Q: What does DFT (PBEsol) give for ZrO2 in the tetragonal P42/nmc phase with 6.25% titanium substitution on the cation sublattice (clamped to the polar phase's (111) plane at +2% biaxial strain, in its own lowest orientation, one quasi-random Zr30Ti2O64 cell) (remark: not checked against measurements; the tetragonal cell is distorted, and is tetragonal only on average)?
A: The orientationally averaged ε_∞ is 5.58.

Q: What does rev-vdW-DF2//r2SCAN+rVV10 give for the reaction SiH2(g) + NH2* → NH(SiH3)* (insertion in a surface bond) at a surface Ga atom on H-precovered GaN(0001), reaction site excepted (H on three top atoms in four, a neighbouring Ga bears H, 1.05 nm² cell) (remark: not checked against measurements; a higher saddle may lie on the way; the surface rearranged as it relaxed)?
A: The activation barrier relative to the adsorbed state is 3.10 eV and the reverse reaction barrier is 2.45 eV.

Task: estimate the HSE06 on HSE06+D3(BJ) geometries result for an Al atom (bonded to 4 O at 1.69 to 1.87 Å; 2.0 Å into the amorphous Al2O3 from the interface) in a stack of a-Al2O3-coated WSe2 monolayer (remark: one small model of the interface).
Answer: q_Al (IAO, ground state) 1.30 e

Q: What does B2GP-PLYP-D3(BJ)//ωB97X-D3(BJ) give for the gas-phase dissociative ionization e⁻ + RhCp(C2Me2)(CO) → Rh(C2Me2)(CO)⁺ + Cp + 2 e⁻ (C2Me2: 2-butyne) (remark: not checked against measurements)?
A: The 0 K thermochemical threshold energy is 10.57 eV.

Q: What does DFT (r2SCAN) give for a Zn atom (bonded to 4 O; to 5 O without the defect; 2.50 Å from the defect) at an O vacancy (charge +2; the missing O was bonded to 2 Ga and 1 Zn; nearest metals Zn at 1.9 Å, Ga at 2.2 Å, Zn at 2.5 Å, Zn at 2.6 Å and Ga at 2.9 Å) in amorphous In-Ga-Zn oxide (In:Ga:Zn = 1:1:2) (remark: such values missed their lab check; a learned potential made the glass; includes a lasting rearrangement of the glass)?
A: The QCC C_Q for Zn-67 is 35.4 MHz and the asymmetry parameter of the nuclear quadrupole interaction is 0.35.

Q: What does scalar-relativistic Hartree-Fock give for a single gas-phase pair of neutral F and Zn atoms (lowest electronic state found, relative to the separate atoms) (remark: not checked against measurements)?
A: The interaction potential at an internuclear distance of 1 Å is 37.70 eV, the interaction potential at an internuclear distance of 1.1 Å is 21.02 eV, the interaction potential at an internuclear distance of 1.2 Å is 10.84 eV, the interaction potential at an internuclear distance of 1.3 Å is 4.792 eV, the interaction potential at an internuclear distance of 1.4 Å is 1.305 eV and the interaction potential at an internuclear distance of 1.5 Å is -0.617 eV.

Task: estimate the PBE0-D3(BJ)/SMD//B3LYP-D4 with no outer waters result for the aqueous conversion of [Zn(C3H10N2)(H2O)4]²⁺ (octahedral, singlet, ligand bound by 2 amine N) to [Zn(C3H10N2)(H2O)3]²⁺ (trigonal bipyramidal, singlet, ligand bound by 2 amine N) (balanced by liquid water; ligand, in any protonation state: 1,3-diaminopropane) (remark: not checked against measurements).
Answer: Gibbs energy change under standard-state conditions at 25 °C -1.5 kJ/mol

Q: What does HSE06 on r2SCAN geometries give for a Zn atom (neighbours O at 1.93, 1.94 and 1.97 Å; nearest metal Ga at 2.95 Å; 2.34 Å from the defect) at an O vacancy (charge +1; the missing O was bonded to 2 Ga and 1 Zn; nearest metals Ga at 1.5 Å, Zn at 2.3 Å, Ga at 2.4 Å, Ga at 3.0 Å and Zn at 3.5 Å) in amorphous ternary oxide containing gallium and zinc in a mole ratio of 5 to 1 (remark: a learned potential made the glass; this form is never the stable one in HSE06)?
A: The s-orbital spin population in the atom's PAW sphere is 0.007 electrons, the on-site p spin magnetisation within the PAW radius is 0.011 electrons and the d spin density integrated over the atom's PAW sphere is 0.005 electrons.

Task: estimate the optB88-vdW//rev-vdW-DF2 result for H2 adsorbed on Ru(0001) precovered with 0.6 cymene per nm² (1.59 nm² cell, cymene: p-cymene) (remark: the same calculation in rev-vdW-DF2 missed its lab check on clean surfaces; it may split as it lands; the clean surface's cell may differ in width).
Answer: adsorption energy penalty vs. the clean surface (positive = weaker binding) 0.04 eV

Task: estimate the PBE0-D3(BJ)//ωB97X-D3(BJ) result for electron-impact ion-pair formation from gas-phase Co(OAc)2 yielding Co(OAc)⁺ and OAc⁻ (remark: not checked against measurements).
Answer: 0 K thermochemical threshold energy 8.87 eV

Q: What does HISS give for the point defect Pd_Zn in zincite (ZnO) (net spin 2 μB at charge 0 and 1 μB at charge -1)?
A: The mass-weighted atomic displacement between the relaxed 0 and -1 charge states is 3.59 amu^½ Å and the max. atomic displacement, 0/-1 is 0.31 Å.

Task: estimate the DFT (r2SCAN) result for an O atom (bonded to 2 In and 1 Ga; 3.50 Å from the defect) at an O vacancy holding one H (charge +1; as H on metal; the missing O was bonded to 2 In and 1 Ga; nearest metals Ga at 1.9 Å, In at 2.4 Å, In at 2.9 Å, Zn at 3.3 Å and Zn at 4.0 Å) in low-density amorphous InGaZnO4 (4.75 g/cm³) (remark: not checked against measurements; a learned potential made the glass; without the cell's charged background, about 0.2 eV higher per unit of positive charge; with the core hole its sign may differ).
Answer: initial-state O 1s core-level binding energy shift relative to the O average in the defect-free film 0.11 eV and initial-state O 1s core-level binding energy shift relative to the same atom in the defect-free structure 0.17 eV

Q: What does HSE06 on r2SCAN geometries give for β-Ga2O3 (C2/m) with 4.17% W occupancy of the Ga sublattice (N_W = 1.6×10²¹ cm⁻³) (periodic array of neutral dopants, site beside 6 O, at the undoped r2SCAN lattice, site symmetry m, no spin-orbit coupling) (remark: not checked against measurements)?
A: The calculated mean energy of the second-lowest majority-spin W d level in the gap (above the valence band edge) is 3.86 eV, the calculated bottom of the second-lowest majority-spin W d level in the gap (above the valence band edge) is 3.82 eV, the calculated top of the second-lowest majority-spin W d level in the gap (above the valence band edge) is 3.89 eV, the filling of the second-lowest majority-spin W d level in the gap is 100 % and the share on W of the second-lowest majority-spin W d level in the gap is 79 %.

Q: What does HSE06 (partly with r2SCAN force constants) + T-matrix and Boltzmann transport give for the point defect In_Al in cubic AlAs (neutral, 1e20 defects/cm³) (remark: the same calculation in r2SCAN missed its lab check)?
A: The κ_L (300 K, boundary MFP 20 nm) is 7.60 W/m-K, the κ_L (300 K, boundary MFP 100 nm) is 16.2 W/m-K and the κ_L (300 K, boundary MFP 1000 nm) is 27.8 W/m-K.

Task: estimate the DFT (r2SCAN) result for one added water molecule (whole or as two hydroxyls) in amorphous In-Ga-Zn oxide (In:Ga:Zn = 2:1:2) (at a site beside a void where it rests at charge 0 as two hydroxyls, with O bonded to In at 2.10 Å, In at 2.12 Å, and O bonded to Zn at 2.06 Å, Zn at 2.16 Å, In at 2.32 Å) (remark: a learned potential made the glass; not checked against measurements, and a related check on crystals missed; one site in one model; includes a lasting rearrangement of the glass).
Answer: E_2OH − E_molecule -0.62 eV

Task: estimate the r2SCAN+rVV10//rev-vdW-DF2 result for the decomposition SiF3I* → SiF2I* + F* over Ni-terminated δ-Ni2Si(100), indexed with b < a < c (remark: not checked against measurements; a bond is so stretched that an adsorbate may be little more than its pieces).
Answer: reaction energy E_rxn, non-interacting separate adsorbates -0.77 eV